DFT results

DFT-r2SCAN gives PbZnTi2O6 (space group C2/c) a hole effective mass at 10° from the c* axis of 4.9 m_0, a hole mass along the b-axis of 7.3 m_0 and an effective mass of holes at 10° to the a-axis of 9.5 m_0.
r2SCAN+rVV10 shifted to the HSE06 gap predicts that MgPo (space group No. 216) has a direct absorption coefficient at 589 nm of 3.0 per μm and a photovoltaic efficiency limit of a 0.5 μm film from direct optical transitions of 23.7 %.